DFT results

zirconium ditelluride (C2/m, No. 12) was studied in r²SCAN, where its mean distance from the Te site to its 3 nearest neighbours equals 2.901 Å.
TaNbCTe<sub>2</sub> (C2/m, No. 12) was studied in r2SCAN+D3(BJ), where its mean distance from the Te site to its 3 nearest neighbours equals 2.817 Å.